compound  system  method  lattice constant a [Å]  mean distance to the nearest neighbour [Å]  height between the outermost atoms [Å]  spacing of the two layers' centres [Å]
bismuth(III) telluride  2D slab, two layers, turned 180°, Te over Te  PBE+D3(BJ)  4.338  3.089  18.90  11.32
TaSSe  sheet, two layers, parallel, Se over a hollow  PBE+D3(BJ)  3.368  2.511  9.366  6.117
indium(II) sulfide  2D slab, two layers, turned 180°, S over S  PBE+D3(BJ)  3.857  2.529  13.99  8.796
indium(II) selenide  2D slab, two layers, turned 180°, Se over a hollow  PBE+D3(BJ)  4.021  2.656  13.63  8.254